Simulation summary

hexagonal EuAgP (P6₃/mmc, No. 194) / PBEsol / density of states within about 0.4 eV of the Fermi level: 2.275 states/eV per atom / spin polarisation near the Fermi level: 97.32 % / largest spin moment on one atom: 6.825 μB
CsVCl6 (C2/m) / HSE03 (remark: doubtful) / electron effective mass: 2.93 m_e
monoclinic Au₅Zn₂Al₂ (C2/m, No. 12) / GAM / density of states within about 0.2 eV of the Fermi level: 0.253 states/eV per atom
trigonal LaBSiO₅ (P3₁, No. 144), neutral O self-interstitial (Oᵢ), 24-atom cell / PBEsol+U / theoretical widest gap near the Fermi level: 3.735 eV / theoretical gap between filled and empty levels: 3.735 eV
orthorhombic Sc₆Ru₅Sn (Immm, No. 71) / PET-OMat-S (machine-learned potential) (remark: without LO-TO splitting) / highest zone-center phonon: 287 cm-1
monoclinic CaSn₃GeO₉ (C2, No. 5) / r2SCAN / energy of mixing from CaGe4O9 and CaSn4O9 in the C2 structure: 62.09 meV/atom
tetragonal MnPd₄ (I4/m, No. 87) / PBEsol+SOC (remark: not the ground state) / magnetic moment: 0.96 μB/atom
tetragonal Pt₂Pd₃Cu (P4/mmm, No. 123) / PET-OMat-S (machine-learned potential) / volume: 14.8 Å³/atom
monoclinic K₂TeBr₄I₂ (C2/m, No. 12), (001) surface plane, 19.3 Å film / HISS / theoretical smallest direct gap: 2.852 eV
wurtzite-stannite Cu$_{2}$MgSiSe$_{4}$, boron at the copper position, on 1 of 8 sublattice sites / HSE06 / substitution energy: 3.64 eV
monoclinic Sr₅AgO₆ (C2/m, No. 12) / r2SCAN / shortest distance between two atoms: 2.428 Å
rhombohedral WMoSSe₃ (R3m, No. 160), As at the S position (As_S), 1 in 4 / HSE06+D3(BJ) / theoretical widest gap near the Fermi level: 0.790 eV / theoretical gap between filled and empty levels: 0.000 eV